compound & system & theory & remark & Bader charge of Hf (average) [e] \\
\hline
monoclinic (P21/c) Hf0.5Zr0.5O2 with Sr on 3.12% of the cation sites and compensating vacancies on 1.56% of the O sites & clamped to the polar phase's (111) plane at 0% biaxial strain, in its own lowest orientation, one quasi-random Zr16Hf15SrO63 cell & r2SCAN+rVV10 & the monoclinic phase is strongly distorted & 2.73 \\